Simulation summary

PBEsol ΔSCF on r2SCAN+rVV10 geometries run on clean (111) surface of rhodium, Si atom (in SiH; bonded to H, and to 3 Rh of the surface) of the adsorbed product of the step SiH2Cl* → SiH2* + Cl* (earlier: SiH2Cl2 dissociates at its bond to Cl), coverage 1.01 × 10¹⁴ cm⁻² (remark: its lab check passed, but had no case like this; the product may have lower forms) finished: Si 2p3/2 core-level binding energy (CLBE, Fermi-level reference, aligned to one measured peak) = 99.22 eV
rev-vdW-DF2 run on reaction HfF4(g) + 4/3 Si3H8(g) → HfSi2(s) + 2 SiF2(g) + 16/3 H2(g), per HfF4 consumed (remark: this method missed its lab check, putting depositions too far uphill) finished: ΔEel for the reaction = 1.86 eV, reaction Gibbs energy at 200 °C with all gaseous species at partial pressures of 1 bar = -0.99 eV, reaction Gibbs energy at 300 °C with all gaseous species at partial pressures of 1 bar = -1.53 eV, reaction Gibbs energy at 400 °C with all gaseous species at partial pressures of 1 bar = -2.06 eV
PBEsol (partly with r2SCAN force constants) + T-matrix and Boltzmann transport run on zinc-blende GaAs in F-43m, phosphorus at an interstitial site (P_i), defects of charge -1 at 1 × 10²⁰ cm⁻³, no scattering by free electrons or holes (remark: the same calculation in r2SCAN missed its lab check on dopants that give free carriers; the defect's scattering is probably a little low; from a small supercell, whose images affect the defect strongly) finished: average phonon-defect scattering rate at 0.5 THz due to force-constant changes only = 0.23 ns⁻¹, average phonon-defect scattering rate at 1 THz due to force-constant changes only = 7.8 ns⁻¹, average phonon-defect scattering rate at 1.5 THz due to force-constant changes only = 87 ns⁻¹, average phonon-defect scattering rate at 2 THz due to force-constant changes only = 82 ns⁻¹, average phonon-defect scattering rate at 3 THz due to force-constant changes only = 67 ns⁻¹, average phonon-defect scattering rate at 4 THz due to force-constant changes only = 29 ns⁻¹
r2SCAN+rVV10 run on low-cristobalite SiO2(101) (single-silanol coverage: 4.9 nm⁻²), band of the rock of CH3 bonded to C (mixed with the C-C stretch of CH3 bonded to C; the 3rd highest in wavenumber of 5 such; 4 modes per cell) at the reacting site after the step O-SiMe3* + [AlMe2(OiPr)]2 → O-Al2Me3(OiPr)2* + SiMe4 (earlier: SiMe3(NMe2) binds at O-H and loses NMe2 as HNMe2), in-plane cell area of 1.6 nm² (remark: such values missed their lab check in r2SCAN+rVV10; the product may have lower forms) finished: minimum harmonic wavenumber among the band's modes = 929 cm^-1, harmonic wavenumber of the highest mode in the band = 943 cm^-1
binary-encounter-Bethe (BEB) theory on G0W0 levels//ωB97X-D3(BJ) run on gaseous SnF(NH2)3, name: triamidofluorotin (remark: not checked against measurements) finished: k_ion (Maxwellian electrons, kBT = 2 eV) = 2.6e-16 m³/s, k_ion (Maxwellian electrons, kBT = 3 eV) = 2.2e-15 m³/s, k_ion (Maxwellian electrons, kBT = 5 eV) = 1.5e-14 m³/s, k_ion (Maxwellian electrons, kBT = 10 eV) = 8.2e-14 m³/s
HSE06-D3(BJ)//r2SCAN+rVV10 with a ωB97M-V cluster correction run on otherwise H-covered Ge(001)-2×1, reaction Si2Cl6(g) → Si2Cl5* + Cl* (dissociative adsorption) at the two atoms of one dimer (bare Ge and bare Ge), 2.56 nm² cell (remark: not checked against measurements) finished: adsorption energy prior to reaction, negative for binding = -0.72 eV, energy of the product relative to the separated reactants = -2.12 eV
PBEsol on r2SCAN geometries run on NbSi2 in P6222, Pd solute, chemical potentials bounded by the elemental phases or spontaneous vacancy formation, competing compounds not considered (remark: not checked against measurements) finished: activation energy for interstitial diffusion at equilibrium under Nb-rich conditions, referenced to the most stable site = 3.75 eV, activation energy for interstitial diffusion at equilibrium under Si-rich conditions, referenced to the most stable site = 4.13 eV
DFT-r2SCAN run on amorphous oxide of Ga and Zn in the atomic ratio 1:1, Zn atom (with a share of the trapped electrons; neighbours O at 1.92, 1.99 and 2.00 Å; nearest metal Zn at 2.55 Å; 1.64 Å from the defect) at an O vacancy (charge 0; the missing O was bonded to 1 Ga and 3 Zn; nearest metals Zn at 1.6 Å, Zn at 1.6 Å, Zn at 1.9 Å, Ga at 2.2 Å and Ga at 3.2 Å) (remark: such values missed their lab check; a learned potential made the glass) finished: C_Q (e²qQ/h) of ⁶⁷Zn = -15.2 MHz, asymmetry parameter of the nuclear quadrupole interaction = 0.35